CaGe4O9 [C2] by AFQMC on the volume (with the RPA's size correction) -> AFQMC bulk modulus 123.6 GPa, equilibrium volume V0 from auxiliary-field QMC 12.12 Å³ per atom, auxiliary-field quantum Monte Carlo correction to the volume 0.0 %
DyV2Ga4 [I4/mmm], (112) surface by r2SCAN -> workfunction 4.09 eV
manganese palladium arsenide (MnPdAs) [P-62m] by r2SCAN (remark: the magnetic order is undecided) -> spontaneous magnetization 0.98 T, absolute spin polarisation at the Fermi level 75 %, energy by which FM order is favored over the best competing order 4 meV per magnetic atom
Th2B2C3 [C2/m], (111) surface by r2SCAN -> workfunction 2.85 eV
Ba3Si6O12N2 [P-3] by r2SCAN -> theoretical bandgap 5.33 eV [experiment: optical gap 5.25 eV (powder, Tauc plot with exponent 1/2, diffuse reflectance)]
titanium tin antimonide (Ti5SnSb2) [I4/mcm], u: 4.6, double counting: fixed, bands: r2scan, kelvin: 600 by r2SCAN+DMFT at 600 K with U = 4.6 eV and a fixed double counting, paramagnetic -> paramagnetic DMFT band gap 0.0 eV, DMFT mass enhancement 1.30, DMFT electronic specific heat coefficient per formula unit 24.7 mJ/(mol K²), largest long-time local moment (z component, paramagnetic DMFT) 0.25 μB, largest unscreened (instantaneous) local moment along one axis within DMFT 1.66 μB
Sc5Co intermetallic [C2/m] by r2SCAN+DMFT at 600 K with a fixed double counting, paramagnetic -> paramagnetic DMFT band gap 0.0 eV, DMFT mass enhancement 1.05, DMFT electronic specific heat coefficient per formula unit 18.5 mJ/(mol K²), DMFT instantaneous local magnetic moment 1.401 μB, DMFT persistent local moment 0.20 μB
Bi2ClF5 [Immm] by r2SCAN+rVV10 -> net magnetization 0.00 μB/atom